Simulation summary

Formula  System  Theory  Remark  Result
the reaction BH2* → BH* + H* on Ru(10-11)  -  RPBE//rev-vdW-DF2  not checked against measurements  reaction energy at infinite separation of the adsorbed species -0.42 eV
a-Al2O3  reaction Al-O + HCl → Al-Cl + H-O of one molecule with one Al-O bond, lowest found in a search over such bonds  r²SCAN+rVV10  this method missed its lab check on reaction energies; a learned potential made the glass; the search is unsure in glasses with a metal; the attacked bond doesn't fully break  energy change on reaction, starting from the free gas and the gas-free glass (negative when favoured) -0.48 eV
reaction MoCp2* + O* → Mo(Cp)* + cyclo[CH(O)CHCHCHCH]* on Mo(111)  -  rev-vdW-DF2  this method puts whole depositions too far uphill  reaction energy at infinite separation of the adsorbed species 0.78 eV
H-passivated Ge(001)-(2×1)  reaction SiHSiH3(g) + H* → SiH2(SiH3)* (insertion in a surface bond) at a surface Ge atom, 2.56 nm² cell  rev-vdW-DF2//r²SCAN+rVV10  not checked against measurements; a structure isn't fully relaxed  reaction energy relative to the separated reactants -2.91 eV
amorphous TiO2 surface with an OH density of 4.1 nm⁻²  reaction O-H* + Ru(tmm)(CO)3 → O-Ru(CO)3(tmm·H)* (Ru(tmm)(CO)3 = tricarbonyl(trimethylenemethane)ruthenium) at a full inhibitor layer of aniline (bound by aniline + OH* → C6H6N* + H2O; 2.7 per nm²), less one molecule per cell,, 1.46 nm² cell  r²SCAN+rVV10  not checked against measurements; one patch of a glass that a learned potential made  adsorbed-product state energy with respect to the isolated reactants -0.90 eV
HfHCl* dissociation to HfCl* + H* on the HfN(100) surface exposing both Hf and N  -  rev-vdW-DF2  this method puts whole depositions too far uphill; the program warned about an electronic state  reaction energy at infinite separation of the adsorbed species 1.03 eV
(OH + H)/Si(100)-(2×1) (1 OH and 1 H per dimer, all OH on the same side of the row)  reaction OH* + aniline → NHPh* + H2O, 1.18 nm² cell  optB88-vdW//r²SCAN+rVV10  not checked against measurements  adsorbed-product state energy with respect to the isolated reactants -0.41 eV; overall energy change of reaction from isolated reactants to isolated products 0.21 eV; reaction energy for desorption of the gaseous product 0.63 eV
amorphous HfO2 with 6.7 OH per nm²  reaction O-[C3H9Si]* + Hf(NMe2)4 → O-Hf(NMe2)3* + [C3H9Si]NMe2 (Hf(NMe2)4 = tetrakis(dimethylamido)hafnium) at a full inhibitor layer of methoxytrimethylsilane (bound by SiMe3(OMe) + H* → SiC3H9* + CH4O; 2.5 per nm²), 1.19 nm² cell  HSE06-D3(BJ)//r²SCAN+rVV10  not checked against measurements; one patch of a glass that a learned potential made; other bonds change too  adsorbed-product state energy with respect to the isolated reactants -0.29 eV; overall energy change of reaction from isolated reactants to isolated products -0.28 eV
the reaction CCHCHC(C)C* → CCHCHCC* + C* on Ir(211)  -  rev-vdW-DF2  not checked against measurements  reaction energy at infinite separation of the adsorbed species -0.13 eV
the reaction Ni(NO)* → Ni* + NO* on Ni(111)  -  r²SCAN+rVV10//rev-vdW-DF2  this method puts whole depositions too far uphill; a ligand is bound by another atom than usual  reaction energy at infinite separation of the adsorbed species 0.16 eV
amorphous SiO2 with a methylated surface, used as a model of SiOCH, having 2.8 Si-CH3 and 1.4 OH per square nanometer  reaction O-H* + Mo(PhEt)2 → O-Mo(PhEt)(PhEt·H)* (Mo(PhEt)2 = bis(ethylbenzene)molybdenum), 1.45 nm² cell  HSE06-D3(BJ)//r²SCAN+rVV10  not checked against measurements; one patch of a glass that a learned potential made; the slab may have a lower form  adsorbed-product state energy with respect to the isolated reactants -0.50 eV
CH2C(O)CHCC* → CCCHCO* + CH2* on Co(0001)  -  optB88-vdW//rev-vdW-DF2  not checked against measurements  reaction energy at infinite separation of the adsorbed species 0.42 eV
reaction Al(N(CH3)2)2(Cp)* → Al(N(CH3)2)(Cp)* + N(CH3)2* on Al-terminated RuAl(100)  -  optB88-vdW//rev-vdW-DF2  this method puts whole depositions too far uphill  reaction energy at infinite separation of the adsorbed species 0.57 eV
splitting of surface-bound SiH2F2 into surface-bound SiHF2 and one hydrogen adatom on the nickel/silicon-terminated (010) face of NiSi (b the shortest axis, c the longest)  -  optB88-vdW//rev-vdW-DF2  not checked against measurements  reaction energy at infinite separation of the adsorbed species -0.51 eV
TaBr5* + AlI3* → AlBrI3* + TaBr4* step on the (110) surface of Al3Ta with Al termination  -  RPBE//rev-vdW-DF2  this method puts whole depositions too far uphill; a bond is so stretched that an adsorbate may be little more than its pieces  reaction energy at infinite separation of the adsorbed species -0.34 eV
CH3CH* -> CH2CH* + H* on γ-TiAl(110) with Al termination  -  r²SCAN+rVV10//rev-vdW-DF2  not checked against measurements; the slab's lower magnetic state isn't used  reaction energy at infinite separation of the adsorbed species 0.07 eV